First-principles data

Q: What does PBEsol give for Σ3 (44-5)/(-2-27)[1-10] ATGB in fcc Al (remark: not checked against measurements)?
A: The work of separation is 1.76 J/m².

Q: What does RPBE give for the (212) twin boundary in C11b MoSi2 (remark: not checked against measurements)?
A: The work of separation is 2.59 J/m².

Q: What does PBEsol give for the C54-TiSi2(001)/C54-TiSi2(001) interface containing Cl at an areal density of 11.9 × 10¹⁴ atoms/cm² (named from the bottom of the stack upward, close-packed rows mutually parallel, a and c taken as the shortest and longest axes) (remark: the same calculation in r2SCAN missed its lab check; an idealized interface; a lower structure may exist)?
A: The work of separation (at the weakest cut) is 0.27 J/m².

Q: What does r2SCAN give for the Σ39 (752)[-111] symmetric tilt grain boundary in CsCl-type RuAl (remark: not checked against measurements)?
A: The work of separation is 3.67 J/m².

Task: estimate the RPBE result for the Σ11 (110)/(-7 -7 12)[1-10] asymmetric tilt grain boundary in bcc W (remark: not checked against measurements).
Answer: work of separation 3.96 J/m²

Task: estimate the r2SCAN result for fcc rhodium bicrystal with a Σ3 (112) symmetric tilt boundary, common axis [1-10] (remark: not checked against measurements).
Answer: work of separation 4.25 J/m²

Task: estimate the r2SCAN result for the Σ33 (714)[11-2] symmetric tilt grain boundary in fcc Cu (remark: not checked against measurements).
Answer: work of separation 2.94 J/m²

Task: estimate the r2SCAN result for the bcc-Mo(110)/Cl/fcc-Cu(111) heterostructure with chlorine at an areal density of 7.8 atoms/nm² (listed bottom to top, common cell with 11:14 surface unit cells, peak strain 1.7%, successive crystals' close-packed directions rotated 4°) (remark: this method missed its lab check; an idealized interface).
Answer: work of separation (at the weakest cut) 1.10 J/m²